First-principles data

SiHI₃* → SiHI₂* + I* on the Si-terminated Mo₅Si₃(110) surface was studied in RPBE//rev-vdW-DF2 (remark: it probably has a faster way to split; DFT didn't follow the whole path; the reactant is unbound in this method, so this means little), where its reaction barrier measured from the adsorbed reactant equals 0.27 eV.

The band of the bend of OH bonded to Si (mixed with the Si-O stretch of OH bonded to Si; motion of the slab's own bonds; the 2nd highest in wavenumber of 3 such; one mode per cell) at the reacting site after the step Ta-O-H* + HfCl4 → Ta-O-HfCl3* + HCl (earlier: TaCl5 binds at O-H and loses Cl as HCl, then H2O replaces the grafted group's Cl with OH, releasing HCl (four times)) on α-cristobalite SiO2(101) with 4.9 single silanols per nm² (1.6 nm² cell) was studied in rev-vdW-DF2 (remark: such values missed their lab check in r2SCAN+rVV10; the product may have lower forms), where its harm. freq. equals 938 cm-1.

Within r2SCAN meta-GGA, a free-standing wire, 1.15 nm across and running along [100], of Al₃Hf [I4/mmm, No. 139] (tI8 D0₂₂ lattice, 24 atoms per period along the axis, as Al₁₈Hf₆) (remark: partly reconstructed from the ideal cut) is found to have a DOS at EF of 0.491 states/(eV atom).

Within RPBE//rev-vdW-DF2, the reaction CH3CH2I* → CH3CHI* + H* on Ir(111) precovered with 1.9 (EtCp) per nm² (1.61 nm² cell) (remark: any barrier to entering the layer is left out; a reactant or product has no intact minimum) is found to have a transition-state energy relative to the gas-phase reactant of 1.63 eV.

Within PBEsol on r²SCAN geometries, dissolved Sn in Ta2C [P-3m1] (rich limits set by the pure elements or spontaneous vacancies, ignoring other compounds) (remark: the same calculation in r2SCAN missed its lab check) is found to have an equilibrium activation energy Q for diffusion via Ta vacancies in the Ta-rich limit, measured from its lowest-energy site of 8.75 eV and an activation energy for Ta-vacancy-mediated diffusion at equilibrium under C-rich conditions, referenced to the most stable site of 7.75 eV.

Within TASK, the S_O substitutional defect near the interface of amorphous HfO₂ on 1L MoS₂ (interface 2, depth 0.9 Å into a-HfO₂, 3 hafnium neighbors) (remark: one site in one model; a nearby site is lower; a lower state of another sort isn't counted; includes a wider rearrangement of the stack; the same calculation in HSE06 missed its lab check) is found to have an effective correlation energy U_eff at charge state +1 of -1.29 eV.

Within HSE06 hybrid DFT, Li on Ga's site next to Zr on Ga's site in beta-Ga2O3 [C2/m] (charge 0, spin 1/2, on the Ga site with 4 O at a mean 1.84 Å and the Ga site with 6 O at a mean 2.00 Å, about C1 symmetry, nucleus: Ga with 4 O at 1.83 to 1.86 Å, 3.29 Å from the atom with the most spin) (remark: the isotropic part lacks core polarization) is found to have a gallium-69 hyperfine parameter along the principal axis of weakest coupling of -16.1 MHz, a middle principal value of A(⁶⁹Ga) by magnitude of -17.3 MHz and a largest-magnitude principal value of the ⁶⁹Ga hyperfine tensor of -17.7 MHz.

An O atom (bonded to 3 In and 1 Ga; 3.10 Å from the defect) at an O vacancy (charge +2; the missing O was bonded to 2 Ga; nearest metals Ga at 2.2 Å, Ga at 2.7 Å, Ga at 2.9 Å, In at 3.4 Å and In at 3.5 Å) in amorphous In-Ga-O with In:Ga = 1:2 was studied in r2SCAN meta-GGA (remark: such values missed their lab check; a learned potential made the glass), where its oxygen-17 quadrupolar coupling C_Q equals -1.86 MHz and its quadrupolar asymmetry parameter ηQ equals 0.65.

Within DD-r²SCAN, the Mn_Ga–F_N pair in hexagonal GaN (M_tot = 4 μ_B at q = +2, M_tot = 5 μ_B at q = +1) (remark: such values missed their lab check) is found to have an energy released on relaxing charge state +2 from the equilibrium geometry of charge state +1 to its own of 0.67 eV, a S (q = +2, from the q = +1 geometry) of 14, an effective harmonic phonon energy of the q = +2 potential energy curve in the +2/+1 configuration coordinate diagram of 42 meV, an energy released on relaxing charge state +1 from the equilibrium geometry of charge state +2 to its own of 0.79 eV, a S (q = +1, from the q = +2 geometry) of 17 and an effective harmonic phonon energy of the q = +1 potential energy curve in the +2/+1 configuration coordinate diagram of 43 meV.

a 4-layer stack of WSi2N4 in AbBcBbA BcCaCcB AbBcBbA BcCaCcB stacking (sites lettered from the bottom, anions in capitals) was studied in optB86b-vdW (remark: not checked against measurements; this method probably binds layers somewhat too strongly), where its interlayer binding energy per unit area per interface equals 27.57 meV/Å^2.

Within DFT (PBEsol), Nd-doped tetragonal (P42/nmc) ZrO₂ with Nd on 6.25% of cation sites and compensating vacancies on 1.56% of O sites (0% biaxial strain relative to the polar phase's (111) plane, lowest-energy orientation for this phase, one Zr₃₀Nd₂O₆₃ SQS cell) (remark: the same calculation in r2SCAN+rVV10 missed its lab check; the tetragonal cell is distorted, and is tetragonal only on average) is found to have an energy relative to the polar o-phase (Pca2_1) film of -1.5 meV per formula unit.

An O atom (bonded to 1 Ga and 2 Zn; to 1 Ga and 3 Zn without the defect; 2.48 Å from the defect) at an O vacancy holding one H (charge -1; as H on metal; the missing O was bonded to 2 Ga and 1 Zn; nearest metals Ga at 1.7 Å, Zn at 2.0 Å, Ga at 2.5 Å, Zn at 3.0 Å and Ga at 3.1 Å) in amorphous Ga-Zn oxide (Ga:Zn = 2:1) was studied in HSE06 on r²SCAN geometries (remark: such values missed their lab check; a learned potential made the glass; metals trap two of the electrons), where its oxygen-17 quadrupolar coupling C_Q equals 5.95 MHz.